DFT results

Mo4Al3 in Fmmm; r2SCAN meta-GGA; formation energy -0.1 eV/atom